DFT results

According to r2SCAN+U, wurtzite CoO [P63mc] has a bulk modulus of 144 GPa. As measured, CoO (NaCl type, Fm-3m) has a bulk modulus of 185 GPa. At the r2SCAN level, Fe2Pt [Fd-3m] shows a heat of formation of -0.16 eV/atom. At the HSE06 level, MnAgCs2Cl6 [I4/mmm, tetragonal] shows a calculated direct band gap of 0.52 eV, a density of 3.73 g/cc and an energy relative to the most stable decomposition products of 17 meV/atom. According to evGW0, alpha-Al2O3 [R-3c] has a calculated VBM–CBM gap of 9.97 eV. In experiments on it, the band gap is 8.7 eV (hR10, ceramic, >99% purity). At the HSE06 level, ZnLiKS2 [I-4m2, tetragonal] shows a calculated direct band gap of 3.72 eV. At the r2SCAN+rVV10 level, PbGa2GeS6 [Fdd2] shows a cell volume per atom of 23.6 Å³ per atom. At the r2SCAN level, IrV2B2 [Pnnm, orthorhombic] shows a cell volume per atom of 10.1 Å³ per atom. At the r2SCAN level, AlPt5Sc2 [Pbam, orthorhombic] shows a density of 14.34 g/cc, an energy relative to the most stable decomposition products of 3 meV/atom, an atomization energy per atom of 6.21 eV/atom and an electronic DOS g(E_F) of 0.58 per eV per atom. According to r2SCAN, GaTi3N2 [P63/mmc] has a shear modulus μ of 128 GPa and an elastic modulus (E) of 315 GPa. At the r2SCAN+rVV10 level, MgCu2SiTe3S [Cm, monoclinic] shows a cell volume per atom of 24.9 Å³ per atom. At the r2SCANh level, IrFeCa2O6 [P2_1/c, monoclinic] shows a cell volume per atom of 11.3 Å³ per atom. At the r2SCAN level, the AlPdHo (20-21) surface [P-62m, hexagonal] shows a surface formation energy of 1.40 J/m2. At the diffusion Monte Carlo on cohesion (with LDA's fixed nodes) level, high-temperature clinoenstatite (magnesium metasilicate) shows a DMC atomization energy per atom of 6.03 eV/atom. At the derived from the RPA on formation and cohesion (on r2SCAN's orbitals) level, TaGa3Pb3Si2O14 [P321, trigonal] shows a ΔE_f per O atom (RPA) of -3.82 eV. According to r2SCAN+rVV10, the (116) surface of Al2BiSb [I-42d] has a surface formation energy of 0.75 J/m2. At the HSE06 level, CdAl4As4S [Cm] shows a calculated direct band gap of 2.59 eV and a calculated electronic band gap E_g with SOC included of 2.33 eV. According to r2SCAN, ThMgSi2 [I41/amd] has a net spin moment of 0.00 μB/atom. At the r2SCAN level, Ti2NbAl5 [I4/mmm] shows a bulk modulus of 127 GPa. At the HSE06 level, C7H7N2SBr [C2/c] shows a calculated VBM–CBM gap of 4.36 eV. According to r2SCAN, the Ni2NbSe3 (10-1) surface [P2_1/m, monoclinic] (spin-paired calculation) has an E_vac − E_F of 5.11 eV. According to r2SCAN+DMFT at 600 K with a fixed double counting, NbTi2Si [P4_2/n, tetragonal] (double counting: fixed, bands: r2scan, kelvin: 600) has a magnetic-ion character at the poorer band edge in DMFT, set to 0 if gapless or if a wide band determines the gap of 0.00 %. At the r2SCAN+rVV10 level, Ge4Te3S [P2/c] shows a cell volume per atom of 25.7 Å³ per atom. At the HSE06+D3 level, SrH4P2O6 [P-1, triclinic] shows a net spin moment of 0.00 μB/atom. At the PBEsol+DMFT at 600 K with a fixed double counting level, V3AsN [Cmcm, orthorhombic] shows a magnetic-ion character at the poorer band edge in DMFT, set to 0 if gapless or if a wide band determines the gap of 0.00 %.